First-principles data

self-trapped holes (a peroxide at charge +2) in amorphous In-Ga oxide (In:Ga = 2:1), on atoms within a few Å of an O site at the top of the valence band, originally bonded to In at 2.06 Å, In at 2.10 Å, In at 2.28 Å by DD-PBE0 (remark: a learned potential made the glass; not checked against measurements, and a related check on crystals missed; a single hole may be bound too weakly; one site in one model) → defect correlation energy U_eff -0.47 eV
single O2 molecule in an interstitial position in amorphous In2O3, sites beside voids, averaged by HSE06 (remark: a learned potential made the glass; not checked against measurements, and a related check on crystals missed) → defect correlation energy U_eff 0.21 eV
interstitial O in amorphous Ga-Zn oxide (Ga:Zn = 1:1), at a site where it rests at charge 0 as a peroxide ion, with O bonded to Ga at 1.88 Å, Zn at 1.99 Å, and O bonded to Zn at 1.98 Å, Zn at 1.98 Å by r2SCAN (remark: a learned potential made the glass; not checked against measurements, and a related check on crystals missed; a single hole may be bound too weakly; one site in one model) → defect correlation energy U_eff -0.34 eV
self-trapped holes (a peroxide at charge +2) in amorphous In-Ga-Zn oxide (In:Ga:Zn = 2:1:2), on atoms within a few Å of an O site at the top of the valence band, originally bonded to Zn at 1.91 Å, Zn at 1.95 Å, In at 2.04 Å, Zn at 2.22 Å by HISS (remark: a learned potential made the glass; not checked against measurements, and a related check on crystals missed; a single hole may be bound too weakly; one site in one model) → defect correlation energy U_eff -0.37 eV
oxygen interstitial (O_i) in low-density amorphous InGaZnO4, density 5.53 g/cc, at a site where it rests at charge 0 as a peroxide ion, with O bonded to Ga at 1.86 Å, and O bonded to Zn at 2.12 Å, Zn at 2.14 Å, In at 2.22 Å by DD-PBE0 (remark: a learned potential made the glass; not checked against measurements, and a related check on crystals missed; a single hole may be bound too weakly; one site in one model) → defect correlation energy U_eff -1.45 eV
interstitial C near the interface of SiO2 on the polar faces of 4H-SiC, 4.2 Å deep in the 4H-SiC from interface 1, Si face (0001) in contact with SiO2, bonds to 1 C + 2 Si in charge state +2, to 1 C + 3 Si in charge state -2 by HSE06 (remark: one site in one model; a lower state of another sort isn't counted; this method missed its lab check) → U_eff (q = +1) 0.78 eV
N occupying the oxygen site in amorphous 1:1:4 In-Ga-Zn oxide, at an O site with original Zn–O bonds of 1.97 and 1.97 Å and In–O bonds of 2.08 and 2.48 Å by DD-PBE0 (remark: a learned potential made the glass; not checked against measurements, and a related check on crystals missed; a single hole may be bound too weakly; one site in one model) → defect correlation energy U_eff -0.25 eV
interstitial H near the interface of SiO2 on Si(110), 7.7 Å into the Si from interface 1, bonded to 2 Si at charge +1, bonded to 1 Si at charge -1 by HSE06 (remark: one site in one model; this method missed its lab check) → U_eff (q = 0) -0.35 eV